Crystal, System, Functional, Remark, Result
"SiOCH, modeled as methylated amorphous SiO2 with 2.8 Si-CH3 and 1.4 OH per nm²", "reaction O-H* + Ru(tmm)(CO)3 → O-Ru(CO)3(tmm·H)* (Ru(tmm)(CO)3 = tricarbonyl(trimethylenemethane)ruthenium) at a full inhibitor layer of HCOOH (bound by HCOOH + OH* → CHO2* + H2O; 1.4 per nm²), less one molecule per cell,, 1.45 nm² cell", r²SCAN+rVV10, one patch of a glass that a learned potential made; the slab may have a lower form, reacting H–C bond distance at the saddle point 1.54 Å; reacting Ru–O bond distance at the saddle point 2.38 Å; reacting O–H bond distance at the saddle point 1.14 Å; reacting Ru–C bond distance at the saddle point 3.25 Å
amorphous Al2O3 with 7.2×10¹⁴ OH/cm², "reaction O-H* + Ru(tmm)(CO)3 → O-Ru(CO)3(tmm·H)* (Ru(tmm)(CO)3 = tricarbonyl(trimethylenemethane)ruthenium) at a full inhibitor layer of bis(dimethylamino)dimethylsilane (bound by SiMe2(NMe2)2 + H* → SiC4H12N* + C2H7N; 1.8 per nm²), 1.11 nm² cell", r²SCAN+rVV10, an unconfirmed saddle; one patch of a glass that a learned potential made; the slab has a lower form, reacting H–C bond distance at the saddle point 1.34 Å; reacting Ru–O bond distance at the saddle point 2.12 Å; reacting O–H bond distance at the saddle point 1.24 Å; reacting Ru–C bond distance at the saddle point 3.28 Å
"amorphous Si3N4 film surface with NH2 and NH site densities of 4.3 and 4.3 nm⁻², respectively", "reaction N-H* + Ru(EtCp)2 → N-Ru(EtCp)* + EtCpH (Ru(EtCp)2 = bis(ethylcyclopentadienyl)ruthenium) at a full inhibitor layer of hexafluoroacetylacetone (enol) (bound by Hhfac + NH2* → C5HO2F6* + NH3; 1.7 per nm²), 1.16 nm² cell", r²SCAN+rVV10, one patch of a glass that a learned potential made; the slab has a lower form, "reacting H–C bond distance at the saddle point 1.26 Å; reacting Ru–N bond distance at the saddle point 2.19 Å; reacting N–H bond distance at the saddle point 1.43 Å; reacting Ru-C distance at the transition state, shortest of 5 2.15 Å; longest reacting Ru–C distance at the TS (of 5) 3.01 Å"